formula; symmetry; theory; V/N [A^3/atom]
rhombohedral Cd4HgS3Se2; No. 160; DFT (r2SCAN); 27